RPBE//r²SCAN+rVV10 run on (100) crystal plane of beta-phase ZrF4, as a surface, reaction Zr* + 4 F* + 3 HCl(g) → Zr vacancy + ZrFCl3(g) + 3 HF(g) at a top Zr atom (originally bonded to 6 F), 1.54 nm² supercell (remark: r2SCAN+rVV10 missed its lab check on which materials etch) finished: net reaction energy per atom removed = 1.37 eV
ωB97M-V//r²SCAN+rVV10 run on (11-20) surface of α-AlF3, reaction Al* + 3 F* + 3 CH4(g) → Al vacancy + Al(CH3)3(g) + 3 HF(g) at a top Al atom (originally bonded to 5 F), 1.39 nm² supercell (remark: r2SCAN+rVV10 missed its lab check on which materials etch) finished: net reaction energy per atom removed = 9.84 eV